Computed values

At the PET-OMAD-S (machine-learned potential) level, the (11-20) surface of Sc4GaAlN2 (space group P-6m2) (6.4 Å film) shows a surface energy of 1.49 J/m2.
At the TM level, the (110) surface plane of Pd$_{8}$Sn (space group I4/mmm) (5.9 Å film) (remark: doubtful: it includes the strain energy of another functional's geometry) shows a surface energy of 2.07 J/m2.
According to DFT (PBEsol), the (110) surface plane of LaUAs$_{2}$ (space group P4/mmm) (5.9 Å film) has a surface energy of 0.84 J/m2.
According to SevenNet-l3i5 (machine-learned potential), the (110) surface plane of CsCl-type ScZn (9.3 Å film) has a surface energy of 0.85 J/m2.
At the DFT (r2SCAN) level, the (010) surface plane of Ag$_{2}$AuGaF$_{6}$ (space group C2/m) (4.3 Å film) shows a surface energy of 0.38 J/m2.
At the DFT (LDA) level, the (100) surface plane of HfTiZnGa (space group I$\bar{4}$m2) (6.2 Å film) (remark: doubtful: it includes the strain energy of another functional's geometry) shows a surface energy of 1.98 J/m2.
At the r2SCAN+D3(BJ) level, the (100) surface plane of CaLa$_{2}$As$_{2}$ (space group P4/mbm) (4.0 Å film) shows a surface energy of 1.40 J/m2.
According to SG4, the (11-20) surface of InAl4N2P3 (space group R3m) (3.6 Å film) (remark: doubtful: it includes the strain energy of another functional's geometry) has a surface energy of 0.57 J/m2.